First-principles data

Cr7Ir (I4/mmm); r2SCAN+rVV10 (remark: doubtful); DOS within ~0.2 eV of E_F: 0.551 states/eV per atom; degree of spin polarisation around E_F: 83.37 %; largest on-site spin moment: 2.748 Bohr magnetons
As3Ga2In2Sb (#156), uniaxial [1-100] strain of +1.6%; r2SCAN50; mean atomic volume: 26 Å3/atom
Zn3HgSn8 (Pm-3m); HISS; mean atomic volume: 26 Å3/atom
LuMgNO (#123); r²SCAN (remark: without LO-TO splitting); highest phonon wavenumber at q = 0 (without LO–TO splitting): 536 1/cm